Compound & Space group & System & Method & Remark & Highest optical phonon frequency at Γ [cm⁻¹] \\
\hline
ZrGe (zirconium monogermanide) & Cmcm, no. 63 & +3% (001) biaxial strain & HSE12 & without LO-TO splitting & 251 \\
LiLuOS & P4/nmm, no. 129 & at the lattice parameters of LiLaOS & PBEsol & without LO-TO splitting & 482 \\
LaYSc$_{2}$Au$_{4}$Al$_{4}$ & C2/m, no. 12 & - & PET-OMAD-S (machine-learned potential) & without LO-TO splitting & 327 \\
BaMg$_{2}$Cu$_{2}$ & I4/mmm, no. 139 & - & PET-OMat-S (machine-learned potential) & without LO-TO splitting & 229 \\
Sr2Mg2PdPtSi4 & C222 & +2.25% biaxial strain in the (100) plane, other dimensions held & r2SCAN & without LO-TO splitting & 352 \\
ordered LaRuSi$_{0.75}$Ge$_{0.25}$ & I4mm, no. 107 & at a pressure of 1 GPa & PET-MAD-S 1.6 (machine-learned potential) & without LO-TO splitting & 325 \\
CaMnF6 & R-3 & +1.5% biaxial strain in the (0001) plane & PBEsol & without LO-TO splitting & 629 \\
GaAsO$_{4}$ (gallium arsenate) & Cmmm, no. 65 & - & PET-OMAD-S (machine-learned potential) & without LO-TO splitting & 789 \\